Calculated properties

We ran DFT-r2SCAN on triclinic BaLa$_7$Y$_7$HfO$_{24}$ (space group P1, #1) and found that its formation energy is -3.7 eV/atom.
When orthorhombic LiCa$_2$NiN$_2$ (space group Pmmm, #47) is calculated with DFT-r2SCAN, the formation energy is -0.7 eV/atom.